Relaxed structures from a DFT study of interstitial Li in HfZrO4 (P21)

They can include metastable forms and reference structures, such as a clean host or a free molecule. Learned potentials proposed many of the starting structures, and made any amorphous part.

A periodic cell (Hf16LiO64Zr16, charge -1), relaxed in DD-RSH-CAM with forces of up to 0.15 eV/Å left:
97
Lattice="-0.0046 0 10.5321 10.0993 0 5.2652 -0.0023 10.1551 5.266" pbc="T T T"
O 2.188 0.724 1.927
Zr 1.157 2.533 2.455
O 2.862 3.233 3.324
O 0.15 1.286 3.826
O 5.161 1.302 3.805
O 0.143 6.35 3.828
O 0.187 3.818 4.092
O 2.8 5.864 4.541
O 2.843 0.742 4.559
Hf 3.844 2.544 5.162
Hf 6.183 0.018 5.432
Hf 1.167 5.093 5.443
O 2.198 3.331 5.992
O 7.284 3.295 6.042
O 2.215 8.371 5.981
O 4.873 1.281 6.449
O 4.883 6.301 6.407
O 9.903 1.275 6.459
O 4.894 3.781 6.735
O 2.189 0.733 7.183
O 7.222 0.725 7.162
O 2.187 5.82 7.177
O 7.227 5.779 7.186
Zr 1.147 2.544 7.745
Zr 6.256 2.535 7.746
Zr 1.175 7.629 7.711
Zr 6.272 7.607 7.69
Zr 3.878 5.073 8.045
Zr 8.908 0.013 8.062
Zr 8.892 5.067 8.084
Zr 3.868 10.089 8.056
O 2.871 3.261 8.612
O 2.865 8.327 8.626
O 7.93 8.288 8.622
O 7.933 3.254 8.669
O 5.201 1.261 9.089
O 0.176 6.379 9.107
O 5.2 6.351 9.08
O 0.262 1.274 9.203
O 0.19 3.833 9.324
O 5.263 3.795 9.336
O 0.183 8.913 9.323
O 5.222 8.894 9.334
O 2.866 0.714 9.834
O 7.874 0.758 9.846
O 2.849 5.814 9.825
O 7.877 5.787 9.842
Hf 3.877 2.54 10.318
Hf 3.883 7.594 10.344
Hf 8.892 7.61 10.337
Hf 8.944 2.529 10.387
Hf 1.179 0.001 10.711
Hf 1.195 5.068 10.71
Hf 1.209 10.122 10.682
Hf 6.206 5.015 10.764
O 2.164 3.236 11.216
O 2.224 8.35 11.243
O 7.268 8.439 11.223
O 7.289 3.233 11.357
O 4.885 1.283 11.719
O 10.012 1.257 11.669
O 4.902 6.391 11.71
O 9.939 6.386 11.703
O 4.705 3.898 11.854
O 4.881 8.909 11.94
O 9.921 3.839 11.973
O 9.937 8.912 11.956
O 7.141 0.27 12.416
O 2.167 5.798 12.437
O 7.243 5.872 12.421
Li 4.363 2.568 13.025
Zr 1.162 7.608 12.991
Zr 6.244 7.645 12.981
Zr 6.844 2.14 13.143
Zr 8.959 0.049 13.312
Zr 3.872 5.135 13.337
Zr 3.838 10.142 13.334
Zr 8.908 5.149 13.359
O 2.857 8.327 13.875
O 7.926 8.379 13.864
O 7.832 3.586 14.125
O 5.216 6.377 14.339
O 0.166 8.894 14.627
O 5.202 8.872 14.584
O 5.049 3.886 14.711
O 7.732 0.932 14.992
O 7.887 5.924 15.093
Hf 8.957 2.566 15.606
Hf 3.864 7.591 15.626
Hf 8.926 7.636 15.628
Hf 6.262 5.029 15.931
Hf 6.18 10.104 15.93
O 7.201 8.252 16.426
O 9.929 6.353 16.969
O 9.924 3.823 17.218
O 4.839 8.838 17.186
O 9.942 8.882 17.19

A periodic cell (Hf16LiO64Zr16, atomic moments summing to 0.8 μB), relaxed in DD-RSH-CAM with forces of up to 0.13 eV/Å left:
97
Lattice="-0.0046 0 10.5321 10.0993 0 5.2652 -0.0023 10.1551 5.266" pbc="T T T"
O 2.196 0.806 1.886
Zr 1.179 2.555 2.447
Zr 3.847 0.005 2.791
O 2.849 3.208 3.414
O 5.198 1.242 3.814
O 0.156 1.291 3.814
O 0.117 6.365 3.822
O 0.165 3.831 4.083
O 7.882 0.76 4.547
O 2.837 0.729 4.562
O 2.7 5.996 4.594
Hf 3.87 2.519 5.113
Hf 1.138 5.092 5.459
O 2.221 3.346 5.997
O 7.284 3.305 5.998
O 2.219 8.442 6.021
O 4.891 1.27 6.441
O 9.929 1.298 6.431
O 4.842 6.354 6.452
O 4.897 3.813 6.7
O 7.235 0.745 7.166
O 2.186 0.757 7.162
O 2.15 5.827 7.207
O 7.21 5.814 7.173
Zr 1.187 2.54 7.722
Zr 6.244 2.54 7.726
Zr 1.175 7.626 7.739
Zr 6.222 7.61 7.74
Zr 3.847 5.071 8.038
Zr 3.858 0.001 8.053
Zr 8.904 0.005 8.062
Zr 8.894 5.087 8.062
O 2.868 3.258 8.607
O 7.906 3.293 8.635
O 2.853 8.367 8.627
O 7.903 8.361 8.622
O 0.153 1.273 9.085
O 5.205 1.282 9.084
O 0.14 6.356 9.11
O 5.176 6.356 9.072
O 0.155 3.812 9.346
O 5.224 8.891 9.346
O 5.196 3.829 9.367
O 0.151 8.897 9.359
O 2.822 0.758 9.805
O 7.88 0.773 9.808
O 2.802 5.849 9.824
O 7.869 5.869 9.806
Hf 3.87 2.481 10.336
Hf 3.881 7.659 10.345
Hf 8.924 2.537 10.356
Hf 8.91 7.632 10.352
Hf 1.159 0.006 10.699
Hf 1.056 5.104 10.684
Hf 6.266 5.064 10.695
Hf 1.177 10.137 10.711
Hf 6.232 10.149 10.695
O 7.277 3.318 11.247
O 2.268 3.395 11.223
Li 3.539 5.02 11.242
O 2.219 8.383 11.253
O 7.262 8.393 11.255
O 4.889 6.364 11.643
O 4.882 1.263 11.695
O 9.93 1.276 11.693
O 9.907 6.377 11.714
O 4.866 3.82 11.945
O 9.927 3.818 11.961
O 4.88 8.889 11.957
O 9.935 8.913 11.972
O 7.236 0.735 12.431
O 2.171 5.791 12.415
O 7.217 5.811 12.446
Zr 6.212 2.541 12.986
Zr 1.223 7.574 13.005
Zr 6.214 7.602 12.994
Zr 8.885 5.062 13.333
Zr 3.851 4.99 13.609
O 7.925 3.257 13.868
O 7.894 8.35 13.889
O 2.861 8.388 13.895
O 5.234 6.367 14.441
O 5.341 3.701 14.627
O 0.158 8.899 14.639
O 5.21 8.91 14.615
O 7.883 5.823 15.089
Hf 8.889 2.524 15.605
Hf 8.891 7.619 15.623
Hf 3.853 7.656 15.652
Hf 6.207 5.074 15.976
Hf 6.236 10.147 15.97
O 7.254 8.384 16.514
O 9.884 6.368 16.98
O 9.938 3.837 17.213
O 4.884 8.893 17.234
O 9.949 8.884 17.242
Zr 8.91 10.144 18.583
